Q: What does SCAN+rVV10 give for monoclinic AcCuF6 (C2/m) (under 5 GPa)?
A: The maximum local spin moment is 1.210 Bohr magnetons.